Calculated properties

RPBE + harmonic transition-state theory on rescaled r2SCAN geometries and vibrations gives C migration by the interstitial mechanism in MoN [Pnma] (at rest C takes a site of N and pushes that atom out, in the slowest direction, along [100]) (remark: not checked against measurements; a lower path may have been missed; most of the impurity would be trapped at vacancies, so a measured diffusivity would be lower; reaching this path from the most stable site may cost more) a log10 of the diffusivity in m²/s (100 °C) of -56.5, a log10 of the diffusivity in m²/s (400 °C) of -34.1, a log10 of the diffusivity in m²/s (800 °C) of -23.7, an activation energy of diffusion (Arrhenius slope at 400 °C) of 3.72 eV and a log10 of the diffusion prefactor D0 in m²/s (400 °C) of -6.2. r2SCAN + harmonic transition-state theory predicts that Ar hopping between interstitial positions in TaN [P-62m] (argon substitutes for and ejects a lattice nitrogen atom during migration, within the (001) plane, where diffusion is slowest) (remark: not checked against measurements; the small cell strains the interstitial, raising its energy; the small cell strains the saddle, raising its energy; one saddle of the network is mostly a move of host atoms, with an assumed prefactor; a lower path may have been missed; most of the impurity would be trapped at vacancies, so a measured diffusivity would be lower) has a log10 of the diffusivity in m²/s (100 °C) of -55.0, a log10 of the diffusivity in m²/s (400 °C) of -32.9, a log10 of the diffusivity in m²/s (800 °C) of -22.6, an activation energy of diffusion (Arrhenius slope at 400 °C) of 3.68 eV and a log10 of the diffusion prefactor D0 in m²/s (400 °C) of -5.4. r2SCAN + harmonic transition-state theory gives Ar hopping between interstitial positions in Ti [P6_3/mmc] (highest-D direction, (001) in-plane) (remark: not checked against measurements; most of the impurity would be trapped at vacancies, so a measured diffusivity would be lower) a log10 of the diffusivity in m²/s (100 °C) of -18.2, a log10 of the diffusivity in m²/s (400 °C) of -12.6, a log10 of the diffusivity in m²/s (800 °C) of -10.0, an activation energy of diffusion (Arrhenius slope at 400 °C) of 0.94 eV and a log10 of the diffusion prefactor D0 in m²/s (400 °C) of -5.6. RPBE + harmonic transition-state theory on rescaled r2SCAN geometries and vibrations predicts that Cl hopping between interstitial positions in NbN [P-6m2] (in its stable configuration Cl displaces N and occupies its site, along [001], where diffusion is fastest) (remark: not checked against measurements; the small cell strains the interstitial, raising its energy; the small cell strains the saddle, raising its energy; a lower path may have been missed; most of the impurity would be trapped at vacancies, so a measured diffusivity would be lower; reaching this path from the most stable site may cost more) has a log10 of the diffusivity in m²/s (100 °C) of -51.3, a log10 of the diffusivity in m²/s (400 °C) of -31.4, a log10 of the diffusivity in m²/s (800 °C) of -22.2, an activation energy of diffusion (Arrhenius slope at 400 °C) of 3.30 eV and a log10 of the diffusion prefactor D0 in m²/s (400 °C) of -6.7. PBEsol + harmonic transition-state theory on rescaled r2SCAN geometries and vibrations gives Ar migration by the interstitial mechanism in TiAl [P4/mmm] (in the fastest direction, within the (001) plane) (remark: not checked against measurements; run without spin, though r2SCAN would give the crystal moments; most of the impurity would be trapped at vacancies, so a measured diffusivity would be lower; reaching this path from the most stable site may cost more) a log10 of the diffusivity in m²/s (100 °C) of -24.3, a log10 of the diffusivity in m²/s (400 °C) of -16.0, a log10 of the diffusivity in m²/s (800 °C) of -12.1, an activation energy of diffusion (Arrhenius slope at 400 °C) of 1.38 eV and a log10 of the diffusion prefactor D0 in m²/s (400 °C) of -5.7. r2SCAN+rVV10 + harmonic transition-state theory on rescaled r2SCAN geometries and vibrations gives O migration by the interstitial mechanism in ZrSi2 [Cmcm] (in the slowest direction, along [010]) (remark: not checked against measurements; an unconverged hop may be higher; most of the impurity would be trapped at vacancies, so a measured diffusivity would be lower) a log10 of the diffusivity in m²/s (100 °C) of -25.4, a log10 of the diffusivity in m²/s (400 °C) of -17.0, a log10 of the diffusivity in m²/s (800 °C) of -13.1, an activation energy of diffusion (Arrhenius slope at 400 °C) of 1.40 eV and a log10 of the diffusion prefactor D0 in m²/s (400 °C) of -6.5. r2SCAN + harmonic transition-state theory predicts that one chlorine atom introduced into the amorphous TiN structure (neglecting quantum-mechanical tunneling, mean for the set of cells) (remark: not checked against measurements; the glass itself settled at a site, which makes this unsure; a most stable site has a host atom moved to another place, and a lower one may have been missed; one hop may have a higher saddle; an unconverged hop may be higher; mostly host atoms move at a saddle, so the prefactor is poor; a site's energy may be too low, if the glass itself settled; the chain of hops may not join up in DFT; for H in metallic glasses such barriers are mostly above the measured ones; a learned potential made the glass; may be off by several orders of magnitude) has a log10 of the diffusivity in m²/s (25 °C) of -76.5, a log10 of the diffusivity in m²/s (100 °C) of -62.5 and a log10 of the diffusivity in m²/s (400 °C) of -37.8. PBEsol + harmonic transition-state theory on rescaled r2SCAN geometries and vibrations predicts that F hopping between interstitial positions in Ti2AlC [P6_3/mmc] (slowest direction, parallel to [001]) (remark: not checked against measurements; one saddle of the network is mostly a move of host atoms, with an assumed prefactor) has a log10 of the diffusivity in m²/s (100 °C) of -73.7, a log10 of the diffusivity in m²/s (400 °C) of -43.2, a log10 of the diffusivity in m²/s (800 °C) of -29.2, an activation energy of diffusion (Arrhenius slope at 400 °C) of 5.05 eV and a log10 of the diffusion prefactor D0 in m²/s (400 °C) of -5.4. PBEsol + harmonic transition-state theory on rescaled r2SCAN geometries and vibrations gives one boron atom introduced into the amorphous Ti60Ni40 structure (neglecting quantum-mechanical tunneling, mean for the set of cells) (remark: not checked against measurements; a site's energy may be too low, if the glass itself settled; a most stable site has a host atom moved to another place, and a lower one may have been missed; the chain of hops may not join up in DFT; a learned potential made the glass; may be off by several orders of magnitude) a log10 of the diffusivity in m²/s (25 °C) of -36.3, a log10 of the diffusivity in m²/s (100 °C) of -30.3 and a log10 of the diffusivity in m²/s (400 °C) of -19.7. PBEsol + harmonic transition-state theory on rescaled r2SCAN geometries and vibrations gives one carbon atom introduced into the amorphous W64B20N16 structure (neglecting quantum-mechanical tunneling, mean for the set of cells) (remark: not checked against measurements; a cell of the glass isn't fully settled; the settled glass's own saddles weren't calculated, which makes the barrier unsure; an unconverged hop may be higher; a site's energy may be too low, if the glass itself settled; a most stable site has a host atom moved to another place, and a lower one may have been missed; for H in metallic glasses such barriers are mostly above the measured ones; a learned potential made the glass; may be off by several orders of magnitude) a log10 of the diffusivity in m²/s (25 °C) of -53.9, a log10 of the diffusivity in m²/s (100 °C) of -44.4 and a log10 of the diffusivity in m²/s (400 °C) of -27.5. r2SCAN+rVV10 + harmonic transition-state theory on rescaled r2SCAN geometries and vibrations predicts that Ar hopping between interstitial positions in Ti5Si3 [P6_3/mcm] (least favorable direction for diffusion, contained in the (001) plane) (remark: not checked against measurements; one saddle of the network is mostly a move of host atoms, with an assumed prefactor) has a log10 of the diffusivity in m²/s (100 °C) of -87.7, a log10 of the diffusivity in m²/s (400 °C) of -51.0, a log10 of the diffusivity in m²/s (800 °C) of -34.0, an activation energy of diffusion (Arrhenius slope at 400 °C) of 6.09 eV and a log10 of the diffusion prefactor D0 in m²/s (400 °C) of -5.4. r2SCAN + harmonic transition-state theory predicts that one boron atom introduced into the amorphous W2N structure (neglecting quantum-mechanical tunneling, mean for the set of cells) (remark: not checked against measurements; the glass itself settled at a site, which makes this unsure; a most stable site has a host atom moved to another place, and a lower one may have been missed; a cell of the glass isn't fully settled; the settled glass's own saddles weren't calculated, which makes the barrier unsure; for H in metallic glasses such barriers are mostly above the measured ones; a learned potential made the glass; may be off by several orders of magnitude) has a log10 of the diffusivity in m²/s (25 °C) of -59.0, a log10 of the diffusivity in m²/s (100 °C) of -48.5 and a log10 of the diffusivity in m²/s (400 °C) of -29.8. RPBE + harmonic transition-state theory on rescaled r2SCAN geometries and vibrations predicts that one carbon atom introduced into the amorphous TaC structure (neglecting quantum-mechanical tunneling, mean for the set of cells) (remark: not checked against measurements; the glass itself settled at a site, which makes this unsure; a cell of the glass isn't fully settled; the settled glass's own saddles weren't calculated, which makes the barrier unsure; a most stable site has a host atom moved to another place, and a lower one may have been missed; the chain of hops may not join up in DFT; exchange with the host's own atoms wasn't searched, and may be easier; for H in metallic glasses such barriers are mostly above the measured ones; a learned potential made the glass; may be off by several orders of magnitude) has a log10 of the diffusivity in m²/s (25 °C) of -57.0, a log10 of the diffusivity in m²/s (100 °C) of -46.9 and a log10 of the diffusivity in m²/s (400 °C) of -29.1. PBEsol + harmonic transition-state theory on rescaled r2SCAN geometries and vibrations gives one argon atom introduced into the amorphous TiN structure (neglecting quantum-mechanical tunneling, mean for the set of cells) (remark: not checked against measurements; the glass itself settled at a site, which makes this unsure; a most stable site has a host atom moved to another place, and a lower one may have been missed; mostly host atoms move at a saddle, so the prefactor is poor; leaves out a cell with no converged saddle; for H in metallic glasses such barriers are mostly above the measured ones; a learned potential made the glass; may be off by several orders of magnitude) a log10 of the diffusivity in m²/s (25 °C) of -93.1, a log10 of the diffusivity in m²/s (100 °C) of -75.8 and a log10 of the diffusivity in m²/s (400 °C) of -45.3. r2SCAN + harmonic transition-state theory gives P hopping between interstitial positions in Ta2N [P-31m] (P on the N site with that atom kicked out in the ground state, along the fastest diffusion direction, in the (001) plane) (remark: not checked against measurements; the lowest interstitial has a host atom off its site, which may take a high barrier to reach; in the undisturbed crystal it would dissolve less, bind to vacancies more strongly and perhaps move faster; one saddle of the network is mostly a move of host atoms, with an assumed prefactor; reaching this path from the most stable site may cost more) a log10 of the diffusivity in m²/s (100 °C) of -42.1, a log10 of the diffusivity in m²/s (400 °C) of -26.3, a log10 of the diffusivity in m²/s (800 °C) of -19.0, an activation energy of diffusion (Arrhenius slope at 400 °C) of 2.62 eV and a log10 of the diffusion prefactor D0 in m²/s (400 °C) of -6.7. PBEsol + harmonic transition-state theory on rescaled r2SCAN geometries and vibrations predicts that B hopping between interstitial positions in Mo2C [Pbcn] (parallel to [001], where diffusion is fastest) (remark: not checked against measurements; one saddle of the network is mostly a move of host atoms, with an assumed prefactor; most of the impurity would be trapped at vacancies, so a measured diffusivity would be lower) has a log10 of the diffusivity in m²/s (100 °C) of -36.3, a log10 of the diffusivity in m²/s (400 °C) of -22.8, a log10 of the diffusivity in m²/s (800 °C) of -16.5, an activation energy of diffusion (Arrhenius slope at 400 °C) of 2.26 eV and a log10 of the diffusion prefactor D0 in m²/s (400 °C) of -5.9. r2SCAN + harmonic transition-state theory gives Ar hopping between interstitial positions in TiAl3 [I4/mmm] (Ar on the Al site with that atom kicked out in the ground state, along the fastest diffusion direction, in the (001) plane) (remark: not checked against measurements; the lowest interstitial has a host atom off its site, which may take a high barrier to reach; in the undisturbed crystal it would dissolve less, bind to vacancies much more strongly and perhaps move faster; one saddle of the network is mostly a move of host atoms, with an assumed prefactor; most of the impurity would be trapped at vacancies, so a measured diffusivity would be lower; reaching this path from the most stable site may cost more) a log10 of the diffusivity in m²/s (100 °C) of -25.7, a log10 of the diffusivity in m²/s (400 °C) of -17.3, a log10 of the diffusivity in m²/s (800 °C) of -13.4, an activation energy of diffusion (Arrhenius slope at 400 °C) of 1.40 eV and a log10 of the diffusion prefactor D0 in m²/s (400 °C) of -6.8. PBEsol + harmonic transition-state theory on rescaled r2SCAN geometries and vibrations gives Ar hopping between interstitial positions in Ru2Al3 [I4/mmm] (slowest direction, parallel to [001]) (remark: not checked against measurements; the small cell strains the interstitial, raising its energy; the small cell strains the saddle, raising its energy; a lower path may have been missed; most of the impurity would be trapped at vacancies, so a measured diffusivity would be lower) a log10 of the diffusivity in m²/s (100 °C) of -28.7, a log10 of the diffusivity in m²/s (400 °C) of -18.4, a log10 of the diffusivity in m²/s (800 °C) of -13.8, an activation energy of diffusion (Arrhenius slope at 400 °C) of 1.68 eV and a log10 of the diffusion prefactor D0 in m²/s (400 °C) of -5.9. r2SCAN + harmonic transition-state theory gives an extra Ar atom in amorphous WN (mean over cells, no tunneling) (remark: not checked against measurements; a most stable site has a host atom moved to another place, and a lower one may have been missed; leaves out a cell with no converged saddle; for H in metallic glasses such barriers are mostly above the measured ones; a learned potential made the glass; may be off by several orders of magnitude) a log10 of the diffusivity in m²/s (25 °C) of -89.4, a log10 of the diffusivity in m²/s (100 °C) of -72.8 and a log10 of the diffusivity in m²/s (400 °C) of -43.4. RPBE + harmonic transition-state theory on rescaled r2SCAN geometries and vibrations gives Ar migration by the interstitial mechanism in Ti2N [P42/mnm] (in the slowest direction, within the (001) plane) (remark: not checked against measurements; one saddle of the network is mostly a move of host atoms, with an assumed prefactor; in at least one functional the barrier is too small to resolve; rough, as the barrier is comparable to kT) a log10 of the diffusivity in m²/s (100 °C) of -37.5, a log10 of the diffusivity in m²/s (400 °C) of -23.8, a log10 of the diffusivity in m²/s (800 °C) of -17.4, an activation energy of diffusion (Arrhenius slope at 400 °C) of 2.27 eV and a log10 of the diffusion prefactor D0 in m²/s (400 °C) of -6.8. PBEsol + harmonic transition-state theory on rescaled r2SCAN geometries and vibrations gives one nitrogen atom introduced into the amorphous Mo2C structure (neglecting quantum-mechanical tunneling, mean for the set of cells) (remark: not checked against measurements; a saddle's energy may be too low, if the glass itself settled; a most stable site has a host atom moved to another place, and a lower one may have been missed; a cell of the glass isn't fully settled; the settled glass's own saddles weren't calculated, which makes the barrier unsure; mostly host atoms move at a saddle, so the prefactor is poor; for H in metallic glasses such barriers are mostly above the measured ones; a learned potential made the glass; may be off by several orders of magnitude) a log10 of the diffusivity in m²/s (25 °C) of -49.8, a log10 of the diffusivity in m²/s (100 °C) of -41.1 and a log10 of the diffusivity in m²/s (400 °C) of -25.7. RPBE + harmonic transition-state theory on rescaled r2SCAN geometries and vibrations predicts that Cl hopping between interstitial positions in IrO2 [P4_2/mnm] (Cl on the O site with that O atom displaced, slowest direction, in the (001) plane) (remark: not checked against measurements; one saddle of the network is mostly a move of host atoms, with an assumed prefactor; an unconverged hop may be higher; a lower path may have been missed; most of the impurity would be trapped at vacancies, so a measured diffusivity would be lower; reaching this path from the most stable site may cost more) has a log10 of the diffusivity in m²/s (100 °C) of -22.1, a log10 of the diffusivity in m²/s (400 °C) of -15.8, a log10 of the diffusivity in m²/s (800 °C) of -13.0, an activation energy of diffusion (Arrhenius slope at 400 °C) of 1.03 eV and a log10 of the diffusion prefactor D0 in m²/s (400 °C) of -8.1. PBEsol + harmonic transition-state theory on rescaled r2SCAN geometries and vibrations predicts that H hopping between interstitial positions in Ta4N3 [I4/mmm] (tunneling neglected, along the fastest diffusion direction, which lies in the (001) plane) (remark: not checked against measurements) has a log10 of the diffusivity in m²/s (100 °C) of -49.8, a log10 of the diffusivity in m²/s (400 °C) of -30.0, a log10 of the diffusivity in m²/s (800 °C) of -20.9, an activation energy of diffusion (Arrhenius slope at 400 °C) of 3.28 eV and a log10 of the diffusion prefactor D0 in m²/s (400 °C) of -5.5. r2SCAN + harmonic transition-state theory predicts that Cl hopping between interstitial positions in Ta2AlC [P6_3/mmc] (highest-D direction, (001) in-plane) (remark: not checked against measurements) has a log10 of the diffusivity in m²/s (100 °C) of -38.7, a log10 of the diffusivity in m²/s (400 °C) of -24.1, a log10 of the diffusivity in m²/s (800 °C) of -17.3, an activation energy of diffusion (Arrhenius slope at 400 °C) of 2.43 eV and a log10 of the diffusion prefactor D0 in m²/s (400 °C) of -5.9. r2SCAN+rVV10 + harmonic transition-state theory on rescaled r2SCAN geometries and vibrations gives C hopping between interstitial positions in RuTi [Pm-3m] (remark: not checked against measurements) a log10 of the diffusivity in m²/s (100 °C) of -30.8, a log10 of the diffusivity in m²/s (400 °C) of -19.9, a log10 of the diffusivity in m²/s (800 °C) of -14.9, an activation energy of diffusion (Arrhenius slope at 400 °C) of 1.81 eV and a log10 of the diffusion prefactor D0 in m²/s (400 °C) of -6.4. RPBE + harmonic transition-state theory on rescaled r2SCAN geometries and vibrations predicts that one oxygen atom introduced into the amorphous Hf41Si11N48 structure (neglecting quantum-mechanical tunneling, mean for the set of cells) (remark: not checked against measurements; an unconverged hop may be higher; the glass itself settled at a saddle, which makes this unsure; a most stable site has a host atom moved to another place, and a lower one may have been missed; for H in metallic glasses such barriers are mostly above the measured ones; a learned potential made the glass; may be off by several orders of magnitude) has a log10 of the diffusivity in m²/s (25 °C) of -48.2, a log10 of the diffusivity in m²/s (100 °C) of -39.8 and a log10 of the diffusivity in m²/s (400 °C) of -24.9. r2SCAN+rVV10 + harmonic transition-state theory on rescaled r2SCAN geometries and vibrations predicts that I migration by the interstitial mechanism in TiSi [Pnma] (at rest I takes a site of Si and pushes that atom out, in the fastest direction, along [100]) (remark: not checked against measurements; the lowest interstitial has a host atom off its site, which may take a high barrier to reach; in the undisturbed crystal it would dissolve less, bind to vacancies much more strongly and perhaps move faster; the small cell strains the interstitial, raising its energy; the small cell strains the saddle, raising its energy; one saddle of the network is mostly a move of host atoms, with an assumed prefactor; most of the impurity would be trapped at vacancies, so a measured diffusivity would be lower) has a log10 of the diffusivity in m²/s (100 °C) of -35.1, a log10 of the diffusivity in m²/s (400 °C) of -22.3, a log10 of the diffusivity in m²/s (800 °C) of -16.5, an activation energy of diffusion (Arrhenius slope at 400 °C) of 2.10 eV and a log10 of the diffusion prefactor D0 in m²/s (400 °C) of -6.6. PBEsol + harmonic transition-state theory on rescaled r2SCAN geometries and vibrations predicts that Cl hopping between interstitial positions in Ti2AlN [P6_3/mmc] (slowest direction, parallel to [001]) (remark: not checked against measurements; one saddle of the network is mostly a move of host atoms, with an assumed prefactor; most of the impurity would be trapped at vacancies, so a measured diffusivity would be lower) has a log10 of the diffusivity in m²/s (100 °C) of -73.6, a log10 of the diffusivity in m²/s (400 °C) of -42.9, a log10 of the diffusivity in m²/s (800 °C) of -28.7, an activation energy of diffusion (Arrhenius slope at 400 °C) of 5.09 eV and a log10 of the diffusion prefactor D0 in m²/s (400 °C) of -4.7. PBEsol + harmonic transition-state theory on rescaled r2SCAN geometries and vibrations gives O hopping between interstitial positions in ZrB2 [P6/mmm] (highest-D direction, (001) in-plane) (remark: not checked against measurements) a log10 of the diffusivity in m²/s (100 °C) of -20.1, a log10 of the diffusivity in m²/s (400 °C) of -14.1, a log10 of the diffusivity in m²/s (800 °C) of -11.3, an activation energy of diffusion (Arrhenius slope at 400 °C) of 1.01 eV and a log10 of the diffusion prefactor D0 in m²/s (400 °C) of -6.5. RPBE + harmonic transition-state theory on rescaled r2SCAN geometries and vibrations gives one carbon atom introduced into the amorphous Ta50N32O18 structure (neglecting quantum-mechanical tunneling, mean for the set of cells) (remark: not checked against measurements; a most stable site has a host atom moved to another place, and a lower one may have been missed; a cell of the glass isn't fully settled; the settled glass's own saddles weren't calculated, which makes the barrier unsure; leaves out a cell with no converged saddle; for H in metallic glasses such barriers are mostly above the measured ones; a learned potential made the glass; may be off by several orders of magnitude) a log10 of the diffusivity in m²/s (25 °C) of -63.7, a log10 of the diffusivity in m²/s (100 °C) of -52.2 and a log10 of the diffusivity in m²/s (400 °C) of -31.8. RPBE + harmonic transition-state theory on rescaled r2SCAN geometries and vibrations predicts that Ar hopping between interstitial positions in RuSi [Pm-3m] (in its equilibrium configuration Ar kicks out a host Si atom and occupies its site) (remark: not checked against measurements; the small cell strains the interstitial, raising its energy; the small cell strains the saddle, raising its energy; most of the impurity would be trapped at vacancies, so a measured diffusivity would be lower) has a log10 of the diffusivity in m²/s (100 °C) of -28.0, a log10 of the diffusivity in m²/s (400 °C) of -19.0, a log10 of the diffusivity in m²/s (800 °C) of -14.8, an activation energy of diffusion (Arrhenius slope at 400 °C) of 1.50 eV and a log10 of the diffusion prefactor D0 in m²/s (400 °C) of -7.8. r2SCAN+rVV10 + harmonic transition-state theory on rescaled r2SCAN geometries and vibrations gives O hopping between interstitial positions in V2AlC [P6_3/mmc] (slowest direction, parallel to [001]) (remark: not checked against measurements; one saddle of the network is mostly a move of host atoms, with an assumed prefactor) a log10 of the diffusivity in m²/s (100 °C) of -81.7, a log10 of the diffusivity in m²/s (400 °C) of -47.6, a log10 of the diffusivity in m²/s (800 °C) of -31.8, an activation energy of diffusion (Arrhenius slope at 400 °C) of 5.66 eV and a log10 of the diffusion prefactor D0 in m²/s (400 °C) of -5.2.